DFT results

1. bare AlN(10-10), C atom (in C6H16NSi; bonded to H, 2 C and N; one of 2 alike) of reacted SiH3(NiPr2) (split into C6H16NSi (on Al and N) and H (on Al)), coverage 1.08 per nm²: HSE06 ΔSCF on r2SCAN+rVV10 geometries (remark: its lab check passed, but had no case like this; other products may be lower) EB(C 1s) (adsorbate-free surface E_vac = 0, calibrated to one experimental line) 291.67 eV
2. α-quartz SiO2(0001) bearing 9.7 nm⁻² geminal silanols, OH-to-F exchanged at 6.3 nm⁻², one impact of a neutral 50 eV Ar atom, incident along the normal, aimed at a point 0.1 Å from the highest Si atom, on a line that passes 1.10 Å from F 0.1 Å above the top and 1.50 Å from O 0.4 Å below the top, slab at 0 K: DFT-r2SCAN (remark: not checked against measurements; one trajectory, not a mean) total-energy difference, final state (relaxed slab, departed species at rest) minus initial state (undisturbed slab, free projectile) 6.94 eV
3. Gd_Al substitutional defect at the 180° DW on (10-10) in wz-AlN, IDB* zigzag wall, q = 0, 185 Å² of wall per defect: r2SCAN on r2SCAN+rVV10 geometries (remark: not checked against measurements) defect–wall interaction energy, with attraction counted as positive 0.045 eV, unsigned energy difference of the defect between the two domains 0.000 eV
4. TS1 for aqueous acid hydrolysis of the Si-N bond in the silicon nitride cluster Si(NH2)2(OH)-NHSiH3 with H3O⁺, 1 further explicit water, etchant at 1 mol/L, associative path; at this point: Si-O forms: B3LYP-D4/C-PCM Si-N bond distance (bond to the leaving group) 1.705 angstrom, abs(ν_imag) 108 1/cm, bond-forming Si–O distance 2.367 angstrom, attack angle relative to the bond to the leaving group 86 °
5. nitrided SiO2 on Si(001), Si atom (bonded to 1 O at 1.67 Å, 1 N at 1.71 Å and 2 Si at 2.34 Å; bonded to the added N; 1.2 Å into the Si from the interface) at a regular Si-Si bond with added NH (charge 0; 0.8 Å into the Si from the interface) in a stack: r2SCAN ΔSCF on HSE06 geometries (remark: atoms' shifts narrowly missed their lab check; one small model of the interface; the frozen core made Si's shifts 12% too large in test molecules) Si 2p CLS vs. the average BE inside defect-free Si 1.45 eV
6. Bi3SbTe6 [R-3m], B_Te center, atomically ordered alloy, substitution at the 3a Wyckoff site, 6 neighbouring Bi atoms, average site–Bi distance 3.26 Å: r2SCAN+rVV10 with HSE06 band edges (remark: an unsure finite-size correction; unreliable, as a larger cell changes the relaxation energy greatly; this method missed its lab check on levels) Franck–Condon relaxation energy on electron trapping by the +5 charge state 0.11 eV, average phonon energy ⟨ħω⟩ for electron trapping at a defect of charge +5 11 meV
7. interstitial O near the interface of amorphous HfO2 on amorphous Al2O3, 0.9 Å into the amorphous HfO2 from interface 1, bonded to 1 Hf + 1 O at charge +2, bonded to 2 Al + 1 Hf at charge -2: DFT-HSE06 (remark: one site in one model; its depth differs with its charge; this method missed its lab check) Fermi contact coupling of 17O at the atom carrying the most spin, charge state -1 -58.1 MHz
8. third transition state in the aqueous cleavage of the Si-N bond of Si(NH2)2(OH)-N(SiH3)2 (a cluster model of silicon nitride) by two HF, 3 further explicit waters, etchant at 1 mol/L, its parts already together, associative path; at this point: Si-F forms: B3LYP-D4/C-PCM Si-N bond distance (bond to the leaving group) 1.746 angstrom, abs(ν_imag) 88 1/cm, bond-forming Si–F distance 2.652 angstrom, attack angle relative to the bond to the leaving group 172 °
9. the reactant complex of the gas-phase reaction MoCp2 + SiH(OSiH3)3 → MoH(Si(OSiH3)3)Cp2, triplet; second reactant: a molecular model of a hydride; surface modeled: silica: ωB97X-D3(BJ) entropy with respect to the infinitely separated reactants (298 K, 1 bar) -156.2 J/(mol K), total Hirshfeld charge of the reactant 1 fragment 0.02 e, spin density summed over the first reactant's atoms 1.97
10. (2×1) Si0.5Ge0.5(100) with one hydrogen atom chemisorbed on each atom of the surface dimers, etch step (*GeH)(*Si)2Si(OH) + H2O(g) → (*GeH)(*Si)Si(OH)2 + *SiH (H2O breaking the Si-Si back bond), scission of the 2.36 Å bond at the Si center initially coordinated by one O (1.66 Å), two Si (2.35, 2.36 Å) and one Ge (2.47 Å), 1.22 nm² cell: HSE06-D3(BJ)//r2SCAN+rVV10 with a ωB97M-V cluster correction (remark: not checked against measurements; one random arrangement of the alloy) adsorption energy of the pre-reaction complex (negative if exothermic) -0.45 eV, ΔE_rxn from isolated reactants to product -0.52 eV
11. rutile SnO2, clean (110) surface, ordered monolayer of the carboxylic acid C12H24O3 (R-COOH → RCOO* + H*, R = 11-hydroxyundecyl, H* on a surface anion), packing density 3.11 molecules/nm², 2 per supercell: optB88-vdW on rev-vdW-DF2 geometries (remark: this kind of calculation missed its lab check; sensitive to the slab's thickness; such changes were mostly too negative) work function change upon coating (vacuum level shift, no band bending) -2.51 eV
12. monoclinic ZrO2 [P21/c], Tc on Zr's site, net spin 2 μB at charge -1 and 1 μB at charge -2: DD-r2SCAN + one-dimensional multiphonon theory with HSE06 coupling (remark: the spin is unsure; such values missed their lab check badly, and real capture can be far faster) electron capture cross-section σn at 300 K via direct multiphonon emission, defect charge q = -1 before capture 5.6e-17 cm²
13. TiSi2 (titanium disilicide) [Fddd], freestanding 1.24 nm (111) film, shortest axis a, longest axis c, slab of 20 atomic planes terminated by Si on both sides, cut 0.28 Å above the next Si plane, top face carrying an ordered O layer at 4.4 atoms nm⁻², at 300 K with current in the [1-10] direction: RPBE on rescaled r2SCAN geometries (remark: not checked against measurements; partly reconstructed from the ideal cut) ballistic electrical conductance per unit transverse length 6.74 G₀/nm, area-normalized ballistic conductance 0.417 ×10¹⁵ S/m², ballistic conductance per area normalized to the bulk value 0.680, fraction of bulk conductivity at the same constant scattering time 0.339
14. bare Cu(110), surface Cu atom (bonded to 7 Cu, and to Cl of the adsorbate; 0.1 Å above the adsorbate-free surface's top heavy atom; one of 2 alike) beside the adsorbed product of the step MoO2Cl2 → MoO2Cl* + Cl*, coverage 0.93 per nm²: RPBE ΔSCF on r2SCAN+rVV10 geometries (remark: its lab check passed, but had no case like this; not fully relaxed in its magnetic state; the product may have lower forms) binding energy of the Cu 2p3/2 photoemission line (zero at the Fermi level, calibrated using one measured line) 932.41 eV, ΔBE(Cu 2p3/2) vs. the substrate peak -0.40 eV
15. 1,3-CHD_ads → cyclo[CH2CHCHCHCHCH]_ads + H_ads on the (100) facet of Ir, chd: 1,3-cyclohexadiene: harmonic transition-state theory on rev-vdW-DF2 (remark: this method missed its lab check on barriers) log10 of the rate constant of the forward reaction in s⁻¹ at 200 °C 12.5, log10 of the rate constant of the forward reaction in s⁻¹ at 300 °C 12.6, log10 of the rate constant of the forward reaction in s⁻¹ at 400 °C 12.7, log10 of the reverse rate constant in s⁻¹ at 300 °C, per site at unit coverages 3.6, common logarithm of the reaction probability per molecule striking the surface from the gas at 300 °C 0.0
16. prereaction complex for gas-phase formation of Si(OCH3)2(OH)2 and CH3OH from Si(OCH3)3(OH) and H2O by protonolysis, calculated as a singlet: ωB97X-D3(BJ) entropy with respect to the infinitely separated reactants (298 K, 1 bar) -136.3 J/(mol K), total Hirshfeld charge of the reactant 1 fragment -0.03 e
17. amorphous InGaO_x (In/Ga = 3/1), Ga atom (bonded to 4 O; 3.52 Å from the defect) at interstitial H (charge +1; as a hydroxyl; nearest metals In at 2.5 Å, In at 2.7 Å, In at 2.9 Å, In at 3.0 Å and In at 3.1 Å): DFT-r2SCAN (remark: such values missed their lab check; a learned potential made the glass) ⁷¹Ga quadrupole coupling constant (C_Q) -24.1 MHz, η (EFG) 0.23
18. CH2 on Te's site in free-standing monolayer 2H-MoTe2: r2SCAN+rVV10 (remark: such values missed their lab check) (1-/0) level relative to the valence band maximum 1.23 eV, (1-/0) level's depth below the conduction band minimum -0.06 eV, vacuum-aligned ε(0/-1) -3.84 eV
19. zircon-type hafnium(IV) silicate, Ni_Hf center, charge -1, spin 3/2, about Cs symmetry, nucleus: O with 1 Si at 1.63 Å, 1 Ni at 2.10 Å and 1 Hf at 2.21 Å, 2.1 Å from the atom with the most spin, mean of 2 alike: DFT-HSE06 isotropic hyperfine parameter a for ¹⁷O -27.9 MHz, anisotropic ¹⁷O hyperfine coupling constant b (A∥ = a + 2b) -5.37 MHz, local spin population from Voronoi analysis 0.087 electrons, l = 0 projected spin population in the atom's PAW sphere 0.010 electrons, net p-electron spin within the atom's projector augmented-wave sphere 0.076 electrons
20. amorphous InZnO_x (In/Zn = 1/2), Zn atom (bonded to 4 O; 3.29 Å from the defect) at interstitial H (charge +1; as a hydroxyl; nearest metals Zn at 2.3 Å, Zn at 2.5 Å, In at 2.7 Å, In at 2.7 Å and In at 2.7 Å): HSE06 on r2SCAN geometries (remark: such values missed their lab check; a learned potential made the glass; the sign means little, as η is near 1) ⁶⁷Zn C_Q -18.5 MHz
21. clean Si(001)-(2×1) under −3.0% biaxial strain, neutral Bi atom on Si's site, 2.22 nm² surface cell: r2SCAN+rVV10 mean Bi-host bond distance (Bi in the 6th atomic layer) 2.59 angstrom, mean Bi–host bond distance at a ninth-layer site 2.59 angstrom
22. ordered Hf0.5Zr0.5O2 [Pc], (Al_Zr + F_O) complex, polar orthorhombic phase, Hf and Zr in alternate (001) planes, charge +1, spin 1/2, on the O site with 2 Hf and 1 Zr at a mean 2.11 Å, about C1 symmetry, nucleus: Al with 5 O at 1.87 to 1.97 Å, part of the defect, 1.89 Å from the atom with the most spin: DD-PBE0 on HSE06 geometries (remark: a lower, rearranged state exists) ²⁷Al quadrupolar coupling constant 10.7 MHz, local spin population from Voronoi analysis -0.011 electrons
23. reaction Ta(CH3)3Cl2* → Ta(CH3)3Cl* + Cl* on Al-terminated Al3Ta(110) precovered with 7.2 CH3 per nm², surface cell area 1.4 nm²: harmonic transition-state theory on RPBE//rev-vdW-DF2 (remark: the layer has a lower arrangement that the search missed; only an estimate, as no saddle converged; may be too fast, as any rise to the separated fragments isn't counted; the reactant is unbound in this method, so this means little) log10 of the rate constant of the forward reaction in s⁻¹ at 200 °C -17.8, log10 of the rate constant of the forward reaction in s⁻¹ at 300 °C -12.6, log10 of the rate constant of the forward reaction in s⁻¹ at 400 °C -8.9
24. dissociation of adsorbed Ni(CO) into adsorbed Ni and adsorbed CO on Al/Ni-terminated NiAl(110) precovered with 4.3 Al(CH3)/nm², surface cell area 0.94 nm²: r2SCAN+rVV10//rev-vdW-DF2 (remark: the same calculation in rev-vdW-DF2 missed its lab check on clean surfaces' barriers; the barrier may be too high, as the path starts above the reactants' lowest state) activation barrier relative to the adsorbed reactant 2.01 eV, reverse barrier referenced to the products adsorbed separately 1.29 eV, ΔΔE_TS (covered − clean, each vs. gas phase) -0.57 eV
25. clean Ti(0001) surface, surface Ti atom (bonded to H and 9 Ti, and to C of the adsorbate; 0.1 Å above the adsorbate-free surface's top heavy atom) beside reacted SiMe3(NMe2) (split into C5H14NSi (on Ti) and H (on Ti)), adsorbed at a surface density of 0.84 × 10¹⁴ per cm²: PBEsol ΔSCF on r2SCAN+rVV10 geometries (remark: its lab check passed, but had no case like this; other products may be lower) binding energy of the Ti 2p3/2 photoemission line (zero at the Fermi level, calibrated using one measured line) 453.78 eV, ΔBE(Ti 2p3/2) vs. the substrate peak 0.05 eV
26. formation of solid Ti5Si3 via 5 Ti(CH3CH(CH3)O)4(g) + 6 SiH3Cl(g) → Ti5Si3(s) + 20 CH3C(CH3)O(g) + 3 SiH2Cl2(g) + 16 H2(g): ωB97M-V with measured sublimation enthalpies and rev-vdW-DF2's formation energy of the solid (remark: this method missed its lab check) ΔH(298 K) of reaction 23.13 eV
27. Al6Re [Cmcm], interstitial O next to a vacancy of Al, vacancy on the 8e Al site: DFT-r2SCAN (remark: not checked against measurements; probably only metastable against splitting into two defects) E_f − E_f,min for O sites, Al-rich limit bounded by zero native defect formation energy 2.52 eV, E_f − E_f,min for O sites, Re-rich limit bounded by zero native defect formation energy 2.07 eV, formation energy relative to the most stable O site, at the midpoint of the chemical potential range 2.29 eV
28. one Sc atom on free-standing pristine monolayer InSe, at the transition state for passing through: r2SCAN+rVV10 absolute out-of-plane displacement from the sheet mid-plane 2.66 angstrom, Bader partial charge of scandium 1.44 e, Sc magnetic moment (Hirshfeld) 0.50 μ_B, total magnetic moment 1 μ_B, nearest-neighbor Sc–Se distance 2.54 angstrom, nearest-neighbor Sc–In distance 2.71 angstrom
29. aqueous species Cd(C6H4O2)(OH)(H2O)2⁻, square pyramidal, singlet, ligand bound by 2 phenolic O; ligand, in any protonation state: catecholate: B3LYP-D4/C-PCM with 12 explicit outer waters average of the Cd–O(Ar) bond lengths 2.256 angstrom, average Cd–O(hydroxide) bond length 2.181 angstrom, Cd–water bond distance (avg.) 2.381 angstrom, nHB donated to outer-shell waters 4, hydrogen-bond number NHB (donor: outer waters, acceptor: solute) 8
30. HfF4(100), reaction Hf* + 4 F* + 2 THF(g) → Hf vacancy + HfF4(THF)2(g) at a top Hf atom (originally bonded to 6 F), 1.52 nm² surface cell: HSE06-D3(BJ)//r2SCAN+rVV10 (remark: not checked against measurements) overall reaction energy per removed atom 1.43 eV
31. reaction Cu(dmap)2* → Cu(CH3N(CH2)CH2CH(CH3)O)(dmap)* + H* on Al/Cu-terminated θ-CuAl2(101), dmap: 1-dimethylamino-2-propoxide: RPBE//rev-vdW-DF2 (remark: this method puts whole depositions too far uphill; a bond is so stretched that an adsorbate may be little more than its pieces; the surface itself rearranges) reaction energy for separately adsorbed reactants and products 0.64 eV
32. H interstitial near where HfO2 meets the (0001) face of GaN, 1.2 Å into the GaN from interface 1, the Ga face, (0001), of GaN against HfO2, bonded to 1 N at charge +1, bonded to 1 Ga + 1 Hf at charge -1: DFT-r2SCAN (remark: one site in one model; includes a wider rearrangement of the stack; the H stays a proton, with its electrons on the stack's own atoms; its depth differs with its charge; the same calculation in HSE06 missed its lab check) defect effective U parameter centered on charge state 0 -1.75 eV